Computed values

BaCdZnSb2 in Pnma, temperature: 600, bands: hse06, carriers: electrons, doping: 19 | AMSET without the carriers' screening of phonons (r2SCAN's bands fitted to HSE06's, with spin-orbit coupling) | electron mobility at 600 K (AMSET) 71 cm²/Vs | AMSET electron mobility along the second-best axis at 600 K 52 cm²/Vs | Fröhlich scattering fraction for electrons in the impurity-free crystal at 600 K 91 % | polar optical phonon scattering rate of electrons in the pure crystal at 600 K 78.4 per ps | electron drift mobility μ computed using AMSET at a carrier density of 10¹⁹ cm⁻³ and 600 K 64 cm²/Vs | σ (AMSET, n_e = 10¹⁹ cm⁻³, T = 600 K) 104 S/cm
kesterite Ag2ZnGeS4 in I-4 | AMSET without the carriers' screening of phonons (r2SCAN's bands fitted to HSE06's, with spin-orbit coupling) | electron mobility at 600 K (AMSET) 92 cm²/Vs | maximum n-type power factor at 600 K (AMSET) 4.4 μW/(cm K²) | n-type Seebeck coefficient S (10¹⁹ cm⁻³, 600 K, AMSET) -194 μV/K | maximum n-type thermoelectric figure of merit at 600 K for an assumed κ_L 0.22 | AMSET electron mobility along the second-best axis at 600 K 88 cm²/Vs | polar optical phonon scattering rate of electrons in the pure crystal at 600 K 76.9 per ps
CsNaSn2Sb2 in P3m1, temperature: 600, bands: hse06, carriers: electrons, doping: 19 | AMSET without the carriers' screening of phonons (r2SCAN's bands fitted to HSE06's, with spin-orbit coupling) | electron mobility at 600 K (AMSET) 91 cm²/Vs | AMSET electron mobility along the second-best axis at 600 K 111 cm²/Vs | Fröhlich scattering fraction for electrons in the impurity-free crystal at 600 K 86 % | polar optical phonon scattering rate of electrons in the pure crystal at 600 K 58.8 per ps | electron drift mobility μ computed using AMSET at a carrier density of 10¹⁹ cm⁻³ and 600 K 77 cm²/Vs | σ (AMSET, n_e = 10¹⁹ cm⁻³, T = 600 K) 126 S/cm
orthorhombic ordered ZnSb0.5As0.5 in No. 19, temperature: 600, bands: hse06, carriers: electrons, doping: 19 | AMSET without the carriers' screening of phonons (r2SCAN's bands fitted to HSE06's, with spin-orbit coupling) | electron mobility at 600 K (AMSET) 187 cm²/Vs | AMSET electron mobility along the second-best axis at 600 K 202 cm²/Vs | Fröhlich scattering fraction for electrons in the impurity-free crystal at 600 K 89 % | polar optical phonon scattering rate of electrons in the pure crystal at 600 K 31.0 per ps | electron drift mobility μ computed using AMSET at a carrier density of 10¹⁹ cm⁻³ and 600 K 154 cm²/Vs | σ (AMSET, n_e = 10¹⁹ cm⁻³, T = 600 K) 247 S/cm
cubic Sr3LuBi3 in No. 198, temperature: 600, bands: hse06, carriers: electrons, doping: 19 | AMSET without the carriers' screening of phonons (r2SCAN's bands fitted to HSE06's, with spin-orbit coupling) | electron mobility at 600 K (AMSET) 5 cm²/Vs | AMSET electron mobility along the second-best axis at 600 K 5 cm²/Vs | Fröhlich scattering fraction for electrons in the impurity-free crystal at 600 K 96 % | polar optical phonon scattering rate of electrons in the pure crystal at 600 K 262.1 per ps | electron drift mobility μ computed using AMSET at a carrier density of 10¹⁹ cm⁻³ and 600 K 5 cm²/Vs | σ (AMSET, n_e = 10¹⁹ cm⁻³, T = 600 K) 8 S/cm
PbZrS3 in Pnma, temperature: 600, bands: hse06, carriers: electrons, doping: 19 | AMSET without the carriers' screening of phonons (r2SCAN's bands fitted to HSE06's, with spin-orbit coupling) | electron mobility at 600 K (AMSET) 18 cm²/Vs | AMSET electron mobility along the second-best axis at 600 K 15 cm²/Vs | Fröhlich scattering fraction for electrons in the impurity-free crystal at 600 K 99 % | polar optical phonon scattering rate of electrons in the pure crystal at 600 K 205.3 per ps | electron drift mobility μ computed using AMSET at a carrier density of 10¹⁹ cm⁻³ and 600 K 16 cm²/Vs | σ (AMSET, n_e = 10¹⁹ cm⁻³, T = 600 K) 26 S/cm
orthorhombic Sb2TeSe2 in No. 62, temperature: 600, bands: hse06, carriers: electrons, doping: 19 | AMSET without the carriers' screening of phonons (r2SCAN's bands fitted to HSE06's, with spin-orbit coupling) | electron mobility at 600 K (AMSET) 18 cm²/Vs | AMSET electron mobility along the second-best axis at 600 K 15 cm²/Vs | Fröhlich scattering fraction for electrons in the impurity-free crystal at 600 K 90 % | polar optical phonon scattering rate of electrons in the pure crystal at 600 K 190.3 per ps | electron drift mobility μ computed using AMSET at a carrier density of 10¹⁹ cm⁻³ and 600 K 18 cm²/Vs | σ (AMSET, n_e = 10¹⁹ cm⁻³, T = 600 K) 28 S/cm
cubic TaCu3Po4 in No. 215, temperature: 600, bands: hse06, carriers: electrons, doping: 19 | AMSET without the carriers' screening of phonons (r2SCAN's bands fitted to HSE06's, with spin-orbit coupling) | electron mobility at 600 K (AMSET) 34 cm²/Vs | AMSET electron mobility along the second-best axis at 600 K 34 cm²/Vs | Fröhlich scattering fraction for electrons in the impurity-free crystal at 600 K 79 % | polar optical phonon scattering rate of electrons in the pure crystal at 600 K 34.2 per ps | electron drift mobility μ computed using AMSET at a carrier density of 10¹⁹ cm⁻³ and 600 K 25 cm²/Vs | σ (AMSET, n_e = 10¹⁹ cm⁻³, T = 600 K) 40 S/cm
orthorhombic SrCuScTe3 in No. 63, temperature: 600, bands: hse06, carriers: electrons, doping: 19 | AMSET without the carriers' screening of phonons (r2SCAN's bands fitted to HSE06's, with spin-orbit coupling) | electron mobility at 600 K (AMSET) 17 cm²/Vs | AMSET electron mobility along the second-best axis at 600 K 10 cm²/Vs | Fröhlich scattering fraction for electrons in the impurity-free crystal at 600 K 99 % | polar optical phonon scattering rate of electrons in the pure crystal at 600 K 185.8 per ps | electron drift mobility μ computed using AMSET at a carrier density of 10¹⁹ cm⁻³ and 600 K 16 cm²/Vs | σ (AMSET, n_e = 10¹⁹ cm⁻³, T = 600 K) 25 S/cm
tetragonal Li2CdCl4 in No. 91, temperature: 600, bands: hse06, carriers: electrons, doping: 19 | AMSET without the carriers' screening of phonons (r2SCAN's bands fitted to HSE06's, with spin-orbit coupling) | electron mobility at 600 K (AMSET) 6 cm²/Vs | AMSET electron mobility along the second-best axis at 600 K 6 cm²/Vs | Fröhlich scattering fraction for electrons in the impurity-free crystal at 600 K 99 % | polar optical phonon scattering rate of electrons in the pure crystal at 600 K 519.2 per ps | electron drift mobility μ computed using AMSET at a carrier density of 10¹⁹ cm⁻³ and 600 K 5 cm²/Vs | σ (AMSET, n_e = 10¹⁹ cm⁻³, T = 600 K) 9 S/cm
pyrite-type CdSe2 in Pa-3, temperature: 600, bands: hse06, carriers: electrons, doping: 19 | AMSET without the carriers' screening of phonons (r2SCAN's bands fitted to HSE06's, with spin-orbit coupling) | electron mobility at 600 K (AMSET) 13 cm²/Vs | AMSET electron mobility along the second-best axis at 600 K 13 cm²/Vs | Fröhlich scattering fraction for electrons in the impurity-free crystal at 600 K 95 % | polar optical phonon scattering rate of electrons in the pure crystal at 600 K 191.7 per ps | electron drift mobility μ computed using AMSET at a carrier density of 10¹⁹ cm⁻³ and 600 K 12 cm²/Vs | σ (AMSET, n_e = 10¹⁹ cm⁻³, T = 600 K) 20 S/cm
cubic AcAs in No. 225, temperature: 600, bands: hse06, carriers: electrons, doping: 19 | AMSET without the carriers' screening of phonons (r2SCAN's bands fitted to HSE06's, with spin-orbit coupling) | electron mobility at 600 K (AMSET) 83 cm²/Vs | AMSET electron mobility along the second-best axis at 600 K 83 cm²/Vs | Fröhlich scattering fraction for electrons in the impurity-free crystal at 600 K 97 % | polar optical phonon scattering rate of electrons in the pure crystal at 600 K 106.4 per ps | electron drift mobility μ computed using AMSET at a carrier density of 10¹⁹ cm⁻³ and 600 K 78 cm²/Vs | σ (AMSET, n_e = 10¹⁹ cm⁻³, T = 600 K) 135 S/cm
orthorhombic HgCd2SeS2 in No. 36 | AMSET without the carriers' screening of phonons (r2SCAN's bands fitted to HSE06's, with spin-orbit coupling) | electron mobility at 600 K (AMSET) 114 cm²/Vs | maximum n-type power factor at 600 K (AMSET) 3.2 μW/(cm K²) | n-type Seebeck coefficient S (10¹⁹ cm⁻³, 600 K, AMSET) -146 μV/K | maximum n-type thermoelectric figure of merit at 600 K for an assumed κ_L 0.16 | AMSET electron mobility along the second-best axis at 600 K 112 cm²/Vs | polar optical phonon scattering rate of electrons in the pure crystal at 600 K 106.2 per ps
trigonal BaCu2SnTe2Se2 in No. 152, temperature: 600, bands: hse06, carriers: electrons, doping: 19 | AMSET without the carriers' screening of phonons (r2SCAN's bands fitted to HSE06's, with spin-orbit coupling) | electron mobility at 600 K (AMSET) 33 cm²/Vs | AMSET electron mobility along the second-best axis at 600 K 35 cm²/Vs | Fröhlich scattering fraction for electrons in the impurity-free crystal at 600 K 93 % | polar optical phonon scattering rate of electrons in the pure crystal at 600 K 73.4 per ps | electron drift mobility μ computed using AMSET at a carrier density of 10¹⁹ cm⁻³ and 600 K 28 cm²/Vs | σ (AMSET, n_e = 10¹⁹ cm⁻³, T = 600 K) 45 S/cm
pyrite-type magnesium ditelluride in No. 205, temperature: 600, bands: hse06, carriers: electrons, doping: 19 | AMSET without the carriers' screening of phonons (r2SCAN's bands fitted to HSE06's, with spin-orbit coupling) | electron mobility at 600 K (AMSET) 15 cm²/Vs | AMSET electron mobility along the second-best axis at 600 K 15 cm²/Vs | Fröhlich scattering fraction for electrons in the impurity-free crystal at 600 K 93 % | polar optical phonon scattering rate of electrons in the pure crystal at 600 K 113.8 per ps | electron drift mobility μ computed using AMSET at a carrier density of 10¹⁹ cm⁻³ and 600 K 12 cm²/Vs | σ (AMSET, n_e = 10¹⁹ cm⁻³, T = 600 K) 19 S/cm
hexagonal MoPo2 in No. 194, temperature: 600, bands: hse06, carriers: electrons, doping: 19 | AMSET without the carriers' screening of phonons (r2SCAN's bands fitted to HSE06's, with spin-orbit coupling) | electron mobility at 600 K (AMSET) 135 cm²/Vs | AMSET electron mobility along the second-best axis at 600 K 140 cm²/Vs | Fröhlich scattering fraction for electrons in the impurity-free crystal at 600 K 84 % | polar optical phonon scattering rate of electrons in the pure crystal at 600 K 14.4 per ps | electron drift mobility μ computed using AMSET at a carrier density of 10¹⁹ cm⁻³ and 600 K 85 cm²/Vs | σ (AMSET, n_e = 10¹⁹ cm⁻³, T = 600 K) 136 S/cm
tetragonal SrNiC2 in No. 76, temperature: 600, bands: hse06, carriers: electrons, doping: 19 | AMSET without the carriers' screening of phonons (r2SCAN's bands fitted to HSE06's, with spin-orbit coupling) | electron mobility at 600 K (AMSET) 16 cm²/Vs | AMSET electron mobility along the second-best axis at 600 K 20 cm²/Vs | Fröhlich scattering fraction for electrons in the impurity-free crystal at 600 K 100 % | polar optical phonon scattering rate of electrons in the pure crystal at 600 K 96.0 per ps | electron drift mobility μ computed using AMSET at a carrier density of 10¹⁹ cm⁻³ and 600 K 15 cm²/Vs | σ (AMSET, n_e = 10¹⁹ cm⁻³, T = 600 K) 24 S/cm
rhombohedral YAgMgTe3 in No. 160, temperature: 600, bands: hse06, carriers: electrons, doping: 19 | AMSET without the carriers' screening of phonons (r2SCAN's bands fitted to HSE06's, with spin-orbit coupling) | electron mobility at 600 K (AMSET) 10 cm²/Vs | AMSET electron mobility along the second-best axis at 600 K 16 cm²/Vs | Fröhlich scattering fraction for electrons in the impurity-free crystal at 600 K 96 % | polar optical phonon scattering rate of electrons in the pure crystal at 600 K 224.4 per ps | electron drift mobility μ computed using AMSET at a carrier density of 10¹⁹ cm⁻³ and 600 K 9 cm²/Vs | σ (AMSET, n_e = 10¹⁹ cm⁻³, T = 600 K) 15 S/cm
CaPbSnSe3 in P3m1, temperature: 600, bands: hse06, carriers: electrons, doping: 19 | AMSET without the carriers' screening of phonons (r2SCAN's bands fitted to HSE06's, with spin-orbit coupling) | electron mobility at 600 K (AMSET) 42 cm²/Vs | AMSET electron mobility along the second-best axis at 600 K 55 cm²/Vs | Fröhlich scattering fraction for electrons in the impurity-free crystal at 600 K 98 % | polar optical phonon scattering rate of electrons in the pure crystal at 600 K 170.2 per ps | electron drift mobility μ computed using AMSET at a carrier density of 10¹⁹ cm⁻³ and 600 K 36 cm²/Vs | σ (AMSET, n_e = 10¹⁹ cm⁻³, T = 600 K) 57 S/cm
Au2SbAsTe2 in Cc, temperature: 600, bands: hse06, carriers: electrons, doping: 19 | AMSET without the carriers' screening of phonons (r2SCAN's bands fitted to HSE06's, with spin-orbit coupling) | electron mobility at 600 K (AMSET) 590 cm²/Vs | AMSET electron mobility along the second-best axis at 600 K 483 cm²/Vs | Fröhlich scattering fraction for electrons in the impurity-free crystal at 600 K 75 % | polar optical phonon scattering rate of electrons in the pure crystal at 600 K 9.1 per ps | electron drift mobility μ computed using AMSET at a carrier density of 10¹⁹ cm⁻³ and 600 K 421 cm²/Vs | σ (AMSET, n_e = 10¹⁹ cm⁻³, T = 600 K) 676 S/cm
trigonal Te7S in No. 154, temperature: 600, bands: hse06, carriers: electrons, doping: 19 | AMSET without the carriers' screening of phonons (r2SCAN's bands fitted to HSE06's, with spin-orbit coupling) | electron mobility at 600 K (AMSET) 181 cm²/Vs | AMSET electron mobility along the second-best axis at 600 K 143 cm²/Vs | Fröhlich scattering fraction for electrons in the impurity-free crystal at 600 K 79 % | polar optical phonon scattering rate of electrons in the pure crystal at 600 K 27.0 per ps | electron drift mobility μ computed using AMSET at a carrier density of 10¹⁹ cm⁻³ and 600 K 139 cm²/Vs | σ (AMSET, n_e = 10¹⁹ cm⁻³, T = 600 K) 223 S/cm
cubic Au3TaTe4 in No. 215, temperature: 600, bands: hse06, carriers: electrons, doping: 19 | AMSET without the carriers' screening of phonons (r2SCAN's bands fitted to HSE06's, with spin-orbit coupling) | electron mobility at 600 K (AMSET) 6 cm²/Vs | AMSET electron mobility along the second-best axis at 600 K 6 cm²/Vs | Fröhlich scattering fraction for electrons in the impurity-free crystal at 600 K 87 % | polar optical phonon scattering rate of electrons in the pure crystal at 600 K 81.6 per ps | electron drift mobility μ computed using AMSET at a carrier density of 10¹⁹ cm⁻³ and 600 K 4 cm²/Vs | σ (AMSET, n_e = 10¹⁹ cm⁻³, T = 600 K) 7 S/cm
triclinic Tl2SiTe3 in No. 2, temperature: 600, bands: hse06, carriers: electrons, doping: 19 | AMSET without the carriers' screening of phonons (r2SCAN's bands fitted to HSE06's, with spin-orbit coupling) | electron mobility at 600 K (AMSET) 9 cm²/Vs | AMSET electron mobility along the second-best axis at 600 K 7 cm²/Vs | Fröhlich scattering fraction for electrons in the impurity-free crystal at 600 K 91 % | polar optical phonon scattering rate of electrons in the pure crystal at 600 K 242.4 per ps | electron drift mobility μ computed using AMSET at a carrier density of 10¹⁹ cm⁻³ and 600 K 9 cm²/Vs | σ (AMSET, n_e = 10¹⁹ cm⁻³, T = 600 K) 14 S/cm
trigonal CaZn2As2 in No. 164, temperature: 600, bands: hse06, carriers: electrons, doping: 19 | AMSET without the carriers' screening of phonons (r2SCAN's bands fitted to HSE06's, with spin-orbit coupling) | electron mobility at 600 K (AMSET) 68 cm²/Vs | AMSET electron mobility along the second-best axis at 600 K 96 cm²/Vs | Fröhlich scattering fraction for electrons in the impurity-free crystal at 600 K 87 % | polar optical phonon scattering rate of electrons in the pure crystal at 600 K 84.3 per ps | electron drift mobility μ computed using AMSET at a carrier density of 10¹⁹ cm⁻³ and 600 K 58 cm²/Vs | σ (AMSET, n_e = 10¹⁹ cm⁻³, T = 600 K) 93 S/cm
trigonal KSnSb in No. 156, temperature: 600, bands: hse06, carriers: electrons, doping: 19 | AMSET without the carriers' screening of phonons (r2SCAN's bands fitted to HSE06's, with spin-orbit coupling) | electron mobility at 600 K (AMSET) 131 cm²/Vs | AMSET electron mobility along the second-best axis at 600 K 155 cm²/Vs | Fröhlich scattering fraction for electrons in the impurity-free crystal at 600 K 84 % | polar optical phonon scattering rate of electrons in the pure crystal at 600 K 52.0 per ps | electron drift mobility μ computed using AMSET at a carrier density of 10¹⁹ cm⁻³ and 600 K 106 cm²/Vs | σ (AMSET, n_e = 10¹⁹ cm⁻³, T = 600 K) 169 S/cm
cubic TiPdPb in No. 216, temperature: 600, bands: hse06, carriers: electrons, doping: 19 | AMSET without the carriers' screening of phonons (r2SCAN's bands fitted to HSE06's, with spin-orbit coupling) | electron mobility at 600 K (AMSET) 57 cm²/Vs | AMSET electron mobility along the second-best axis at 600 K 57 cm²/Vs | Fröhlich scattering fraction for electrons in the impurity-free crystal at 600 K 92 % | polar optical phonon scattering rate of electrons in the pure crystal at 600 K 30.1 per ps | electron drift mobility μ computed using AMSET at a carrier density of 10¹⁹ cm⁻³ and 600 K 48 cm²/Vs | σ (AMSET, n_e = 10¹⁹ cm⁻³, T = 600 K) 78 S/cm
half-Heusler titanium nickel tin in No. 216 | AMSET without the carriers' screening of phonons (r2SCAN's bands fitted to HSE06's, with spin-orbit coupling) | electron mobility at 600 K (AMSET) 81 cm²/Vs | maximum n-type power factor at 600 K (AMSET) 74.9 μW/(cm K²) | n-type Seebeck coefficient S (10¹⁹ cm⁻³, 600 K, AMSET) -435 μV/K | maximum n-type thermoelectric figure of merit at 600 K for an assumed κ_L 1.76 | AMSET electron mobility along the second-best axis at 600 K 81 cm²/Vs | polar optical phonon scattering rate of electrons in the pure crystal at 600 K 32.9 per ps
sulvanite-type copper vanadium telluride, temperature: 600, bands: hse06, carriers: electrons, doping: 19 | AMSET without the carriers' screening of phonons (r2SCAN's bands fitted to HSE06's, with spin-orbit coupling) | electron mobility at 600 K (AMSET) 30 cm²/Vs | AMSET electron mobility along the second-best axis at 600 K 30 cm²/Vs | Fröhlich scattering fraction for electrons in the impurity-free crystal at 600 K 90 % | polar optical phonon scattering rate of electrons in the pure crystal at 600 K 40.9 per ps | electron drift mobility μ computed using AMSET at a carrier density of 10¹⁹ cm⁻³ and 600 K 20 cm²/Vs | σ (AMSET, n_e = 10¹⁹ cm⁻³, T = 600 K) 33 S/cm
rhombohedral Ga2GeTe2 in No. 160, temperature: 600, bands: hse06, carriers: electrons, doping: 19 | AMSET without the carriers' screening of phonons (r2SCAN's bands fitted to HSE06's, with spin-orbit coupling) | electron mobility at 600 K (AMSET) 217 cm²/Vs | AMSET electron mobility along the second-best axis at 600 K 226 cm²/Vs | Fröhlich scattering fraction for electrons in the impurity-free crystal at 600 K 82 % | polar optical phonon scattering rate of electrons in the pure crystal at 600 K 26.0 per ps | electron drift mobility μ computed using AMSET at a carrier density of 10¹⁹ cm⁻³ and 600 K 138 cm²/Vs | σ (AMSET, n_e = 10¹⁹ cm⁻³, T = 600 K) 221 S/cm
hexagonal LuAgMgTe3 in No. 186, temperature: 600, bands: hse06, carriers: electrons, doping: 19 | AMSET without the carriers' screening of phonons (r2SCAN's bands fitted to HSE06's, with spin-orbit coupling) | electron mobility at 600 K (AMSET) 13 cm²/Vs | AMSET electron mobility along the second-best axis at 600 K 20 cm²/Vs | Fröhlich scattering fraction for electrons in the impurity-free crystal at 600 K 97 % | polar optical phonon scattering rate of electrons in the pure crystal at 600 K 235.4 per ps | electron drift mobility μ computed using AMSET at a carrier density of 10¹⁹ cm⁻³ and 600 K 12 cm²/Vs | σ (AMSET, n_e = 10¹⁹ cm⁻³, T = 600 K) 20 S/cm
trigonal Mg2As2Te2Se3 in No. 164, temperature: 600, carriers: electrons, doping: 19 | AMSET, without screening, in r2SCAN with spin-orbit coupling | electron mobility at 600 K (AMSET) 35 cm²/Vs | n-type Seebeck coefficient S (10¹⁹ cm⁻³, 600 K, AMSET) -345 μV/K | maximum n-type power factor at 600 K (AMSET) 20.8 μW/(cm K²)
BiIrSe3 in Pnma, temperature: 600, bands: hse06, carriers: electrons, doping: 19 | AMSET without the carriers' screening of phonons (r2SCAN's bands fitted to HSE06's, with spin-orbit coupling) | electron mobility at 600 K (AMSET) 22 cm²/Vs | AMSET electron mobility along the second-best axis at 600 K 30 cm²/Vs | Fröhlich scattering fraction for electrons in the impurity-free crystal at 600 K 95 % | polar optical phonon scattering rate of electrons in the pure crystal at 600 K 106.6 per ps | electron drift mobility μ computed using AMSET at a carrier density of 10¹⁹ cm⁻³ and 600 K 20 cm²/Vs | σ (AMSET, n_e = 10¹⁹ cm⁻³, T = 600 K) 33 S/cm